Simulation summary

When In₃SbTe₂(105) surface (Immm, #71) is calculated with RPBE, the γ_surf is 0.15 J/m².
We ran r2SCAN meta-GGA on HoMgNi(0001) surface (P-62m, #189) (spin-paired calculation) and found that its γ_surf is 1.18 J/m².
We ran r2SCAN meta-GGA on Tb₂Ni₂Sn(010) surface (Immm, #71) (spin-paired calculation) and found that its γ_surf is 1.28 J/m².
We ran r2SCAN meta-GGA on Ba₃Mo₂O₉(11-26) surface (R-3c, #167) and found that its γ_surf is 0.58 J/m².
When La₄N₃S(01-15) surface (R-3m, #166) is calculated with r2SCAN meta-GGA, the γ_surf is 0.85 J/m².
When CaCu₄P₂(0001) surface (R-3m, #166) is calculated with r2SCAN meta-GGA, the γ_surf is 1.01 J/m².
When the (21-31) surface of Ag3AuS2 (R-3m) is calculated with r2SCAN meta-GGA, the γ_surf is 0.27 J/m².
When the (10-11) surface of LiBaP (P63/mmc) is calculated with r2SCAN meta-GGA (remark: may be polar), the γ_surf is 0.86 J/m².